{"formula": "CH3OH(ads) → CH3(ads) + OH(ads) on Mo3Si(110) with Si termination", "xc": "rev-vdW-DF2", "remark": "this method missed its lab check", "activation barrier from the adsorbed reactant [eV]": 1.39, "energy of the transition state relative to the gas-phase reactant [eV]": 0.64}
{"formula": "cyclo[C(CHC)CH(O)CHCCHCH](ads) on Ru(10-11)", "xc": "rev-vdW-DF2", "remark": "this method missed its lab check", "formation energy (against CH4(g), H2O(g) and H2(g)) [eV]": 6.80}
{"formula": "single gas-phase pair of neutral Ar and Y atoms", "case": "positive sign corresponds to δ+ on Y, lowest electronic state obtained", "xc": "scalar-relativistic r²SCAN", "dipole moment (2 Å apart) [D]": -2.07, "dipole moment (2.2 Å apart) [D]": -2.68, "dipole moment (2.4 Å apart) [D]": -2.61, "dipole moment (2.6 Å apart) [D]": -2.44, "dipole moment (2.8 Å apart) [D]": -2.18, "dipole moment (3 Å apart) [D]": -1.85}
{"formula": "reaction 13/3 AlH3(N(CH3)3)(g) + TiI4(g) → Al3Ti(s) + 4/3 AlI3(g) + 13/3 N(CH3)3(g) + 13/2 H2(g)", "xc": "ωB97M(2) with measured sublimation enthalpies and rev-vdW-DF2's formation energy of the solid", "remark": "the same calculation in ωB97M-V missed its lab check", "reaction enthalpy at 298 K [eV]": -0.53}